[HSE06 at r²SCAN's lattice] zinc-blende SiGe (F-43m), interstitial F next to interstitial O, an ordered alloy, charge -1, Cs symmetry, local vibrational mode: the 2nd highest of 7 found about its light atoms (remark: the defect has a further local mode, which wasn't calculated): vibrational wavenumber in the harmonic approximation using a cell with 64 sites and a single k point = 562 cm-1
[PBEsol at r²SCAN's lattice] beta-Ga2O3, C_O-Mg_Ga pair, charge +2, at a 6-fold site of Ga and a 3-fold site of O, C1 symmetry, local vibrational mode: the highest of 2, mainly a stretch of O-C (remark: its lab check passed, but had no case like this): harmonic vibrational wavenumber = 1094 cm-1
[r²SCAN+rVV10] amorphous SiO2 with 4.1 OH per nm², band of the rock of CH3 bonded to C (mixed with the C-C stretch of CH3 bonded to C; rock of CH3 bonded to N; the lower in wavenumber of 2 such; 2 modes per cell) at the reacting site after the step O-H* + O-Hf(NEtMe)3* → (O)2Hf(NEtMe)2* + HNEtMe (earlier: Hf(NEtMe)4 binds at O-H and loses NEtMe as HNEtMe), 1.5 nm² cell (remark: such values missed their lab check in r2SCAN+rVV10; one small patch, and a learned potential made the glass; the product may have lower forms): harmonic freq. (intensity-weighted avg.) = 901 cm-1, harmonic frequency of the deuterated isotopologue (D replacing H) = 744 cm-1
[rev-vdW-DF2] NH2/H-terminated GaN(10-10) (one NH2 on each surface Ga, one H on each surface N), band of the wag of NH2 bonded to Ga (mixed with the rock of NH2 bonded to Ga; 6 modes per cell), cell covering 1.0 square nanometres: harmonic freq. (intensity-weighted avg.) = 702 cm-1
[ωB97X-D3(BJ)] gaseous LaCl2Br, name: bromodichlorolanthanum: harmonic normal-mode frequency no. 1 of 6 counted from the lowest = 19 cm-1, harmonic normal-mode frequency no. 2 of 6 counted from the lowest = 59 cm-1, harmonic normal-mode frequency no. 3 of 6 counted from the lowest = 71 cm-1, harmonic normal-mode frequency no. 4 of 6 counted from the lowest = 239 cm-1, harmonic normal-mode frequency no. 5 of 6 counted from the lowest = 334 cm-1, harmonic normal-mode frequency no. 6 of 6 counted from the lowest = 347 cm-1
[rev-vdW-DF2] β-Si3N4(0001) functionalized with NH2 at 6.0/nm² and NH at 6.0/nm², band of the twist of NH2 bonded to Hf and Si (mixed with the rock of NH2 bonded to Hf and Si; 2 modes per cell) at the reacting site after the step N-H* + Hf(OMe)4 → N-Hf(OMe)3* + MeOH, cell covering 1.5 square nanometres (remark: such values missed their lab check in r2SCAN+rVV10; the product may have lower forms): harmonic freq. (intensity-weighted avg.) = 930 cm-1
[PBEsol at r²SCAN's lattice] monoclinic HfZrO4 (No. 7), Sr_Hf-H_i pair, polar orthorhombic phase, Hf and Zr in alternate (001) planes, charge -3, C1 symmetry, local vibrational mode: the 2nd highest of 3: harmonic vibrational wavenumber = 1216 cm-1
[r²SCAN+rVV10] H-terminated Si(100)-(2×1) (one H per dimer atom), band of the rock of CH3 bonded to C (mixed with the C-C stretch of CH3 bonded to C; N-C stretch of CH3 bonded to N; the 3rd highest in wavenumber of 4 such; one mode per cell) at the reacting site after the step Si-H* + Hf(NEtMe)4 → Si-Hf(NEtMe)3* + HNEtMe, cell covering 1.2 square nanometres (remark: the product may have lower forms): ω_harm = 1008 cm-1